Simulation summary

Compound	Symmetry	Case	Theory	Remark	Electron affinity [eV]	experiment
Al5As3PSb	R3m	(11-20) facet, 4.0 Å film	r²SCAN	-	3.62	-
O3PbSn2	P21/m	(010) facet, 7.9 Å film	PBE+D3(BJ)	-	3.42	-
PbSe2Sn	R-3m	(11-20) facet, 4.3 Å film	revTPSS	-	3.31	-
A-type O3Y2	-	(11-20) facet, 9.2 Å film	LDA	-	1.87	O3Y2 (Ia-3): electron affinity 1.84 eV
I6PbSn	R3	2D sheet, 1 layer	r2SCAN+D3(BJ)	-	5.33	-
NaCl-type HLi	-	(110) facet, 11.4 Å film	r²SCAN	-	0.91	-
CdS2Sn	R3m	2D sheet, 2 layers	PBEsol+D3(BJ)	doubtful	5.60	-
MoSTe	-	2D sheet	PBE	doubtful	4.82	-
ordered W0.5Mo0.5Se2	C2/m	2D sheet, 1 layer	r²SCAN	-	3.74	-
BiSbTe3	R3m	2D sheet, 1 layer	HSE06@PBE	doubtful	4.07	-
Br6MgSn	-	2D sheet	LAK	-	5.00	-
HfS6Sn2	-	2D sheet	PBE	-	5.63	-
cubic AlAs	-	(110) facet, 10.1 Å film	vdW-DF-C09	-	4.46	AlAs (zincblende, F-43m): electron affinity 3.5 eV (298 K)
ClCrO	Pmmn	2D sheet, 3 layers	HSEsol	-	4.34	-
cubic BAs	F-43m	(110) surface, 16.9 Å film	PBE	-	4.55	-
MgSiN2	P3m1	(11-20) surface, 10.8 Å film	HSE06@PBE	-	2.50	-